First-principles data

With DFT (r2SCAN), we obtain for Au1 Ca2 N1 (110) (No. 63) (10.3 Å film) (remark: doubtful: the gap is so narrow that the bands may be crossed or inverted) a calculated bandgap of 0.1 eV.
Calculations on Cd1 Mg3 P3 Rb1 (No. 25) with RS-DDH yield a calculated bandgap of 2.0 eV.
Calculations on Cu3AgCd2Si2S4Te4 (C2) with hybrid DFT (HSE06) yield a calculated bandgap of 1.1 eV.
Calculations on In4 N6 Sc1 Y1 (No. 12) with hybrid DFT (HSE06) yield a calculated bandgap of 1.6 eV.
Calculations on Co1 Ni3 Si4 Yb2 (No. 21) with r2SCAN+SOC (remark: 4f levels left out) yield a calculated bandgap of 0.0 eV.
Calculations on ordered InTe0.5Se0.5 (11-20) (No. 166) (8.5 Å film) with GAM yield a calculated bandgap of 0.0 eV.
With r2SCAN+D3(BJ)-ATM, we obtain for Au2 Ba8 P1 (No. 12) a calculated bandgap of 0.0 eV.
With hybrid DFT (HSE06), we obtain for the (101) surface of MgZr3Co2 (P4/mmm) (5.9 Å film) a calculated bandgap of 0.0 eV.
Calculations on the (11-20) surface of Zr2S (P-3m1) (7.0 Å film) with hybrid DFT (HSE06) yield a calculated bandgap of 0.0 eV.
Calculations on ordered Ag2Si0.5Ge0.5S3 (No. 8) with evGW0@r2SCAN yield a calculated bandgap of 2.2 eV.
Calculations on In6 Ni1 Rh5 (No. 10) with vdW-DF3-opt1 yield a calculated bandgap of 0.0 eV.
With DFT-PBEsol, we obtain for Ag5 Cu3 (100) (No. 12) (13.5 Å film) a calculated bandgap of 0.0 eV.
With HISS, we obtain for Ba1 F8 Sn2 V1 (010) (No. 2) (11.0 Å film) a calculated bandgap of 3.1 eV.
Calculations on Al1 In1 Te3 (010) (No. 14) (8.1 Å film) with HSE12+SOC yield a calculated bandgap of 2.1 eV.
Calculations on Ge1 Ni1 Pd5 Si2 (010) (No. 38) (16.9 Å film) with hybrid DFT (HSE06) yield a calculated bandgap of 0.0 eV.
With hybrid DFT (HSE06), we obtain for Cu2 In1 Pt3 (010) (No. 65) (18.1 Å film) a calculated bandgap of 0.0 eV.
With DFT-PBEsol, we obtain for Pt1 Sr1 Zn1 (010) (No. 62) (8.9 Å film) a calculated bandgap of 0.0 eV.
Calculations on the (110) surface of MnPd3Al4 (P4/mmm) (6.3 Å film) with hybrid DFT (HSE06) yield a calculated bandgap of 0.0 eV.
Calculations on Co2 Ni3 (No. 139) with HSEsol yield a calculated bandgap of 0.0 eV.
With B1WC, we obtain for Cd1 Se6 Sn5 (No. 12) a calculated bandgap of 0.6 eV.
Calculations on Hg2 O1 Rb4 (010) (No. 12) (8.5 Å film) with hybrid DFT (HSE06) (remark: doubtful: the cells may differ in a second way, such as a distortion that only some of them made, so their differences needn't come from the stated change) yield a calculated bandgap of 0.2 eV.
With HISS, we obtain for the (100) surface of Ag2SiSe3 (Cmc21) (6.0 Å film) a calculated bandgap of 2.9 eV.
With DFT (r2SCAN), we obtain for a 2D sheet of NiC4N2H8O4 (No. 12) (2 layers) a calculated bandgap of 2.2 eV.
With hybrid DFT (HSE06), we obtain for the (10-11) surface of Y4RuIr2 (R-3m) (8.1 Å film) a calculated bandgap of 0.0 eV.
With hybrid DFT (HSE06), we obtain for Mg1 Sc4 Y5 (101) (No. 123) (10.2 Å film) a calculated bandgap of 0.0 eV.
Calculations on Cs4 O4 Ru1 (No. 87) with HSEsol (remark: not the ground state) yield a calculated bandgap of 1.9 eV.
Calculations on Rb2ReBr6 (Fm-3m) with DFT (r2SCAN) (remark: not the ground state) yield a calculated bandgap of 1.7 eV.
With hybrid DFT (HSE06), we obtain for FeCuAs2O6 (R3) (remark: doubtful: the cells may be in different spin or electronic states, so their differences needn't come from the stated change) a calculated bandgap of 0.5 eV.
With hybrid DFT (HSE06), we obtain for ordered BaPt2As0.5P0.5 (No. 22) a calculated bandgap of 0.0 eV.
Calculations on the (010) surface of Ru3Pt2Ni (Cm) (4.1 Å film) with hybrid DFT (HSE06) yield a calculated bandgap of 0.0 eV.
Calculations on Mn2ZrWO8 (Cmmm) with HISS (remark: not the ground state) yield a calculated bandgap of 3.2 eV.
Calculations on Br1 Nd1 O1 (No. 129) with DFT (r2SCAN) yield a calculated bandgap of 1.6 eV.